Calculated properties

r2SCAN predicts that the Ba4YMn3O12(10-11) surface in #166 (a half layer of Y termination above Ba) has a direction-averaged surface stress (tensile positive) of 1.0 N/m.

r2SCAN with HSE06 band edges predicts that an O_i center in NaPrO2 in #141 (remark: 4f levels left out) has a (2−/0) CTL above the VBM of 2.64 eV and a (2−/0) CTL below the CBM of 2.10 eV.

HSE06 predicts that a H_i center in MgZrIrIn in #216 has a (0/+) CTL above the VBM of 1.09 eV and a (0/+) CTL below the CBM of 0.01 eV.

r2SCAN predicts that the FeB-type ZrSi(210) surface (Si termination above Zr) has a perpendicular relaxation of the outermost silicon atoms away from the slab's central plane of 0.07 Å.

r2SCAN gives the MgHf2O5(110) surface in #63 (2 O termination above O, from the bulk band edges) an IP of 7.00 eV.

r2SCAN with HSE06 band edges gives Sb on Se's site in GeIrSe in P21 (site 2a at 0.15 0.75 0.62, in the growth that favours it most) a formation energy at the VBM for charge state 0 of 1.43 eV and a formation energy at the VBM for charge state -1 of 1.44 eV.

r2SCAN predicts that the inverse perovskite Dy3InN(100) surface (Dy2N termination above DyIn) has a workfunction of 3.18 eV.

r2SCAN predicts that the random-alloy phase of AgCuZnSnS4 in #121 has a mean separation between nearest-neighbor silver and sulfur atoms of 2.52 Å and a mean separation between nearest-neighbor copper and sulfur atoms of 2.31 Å.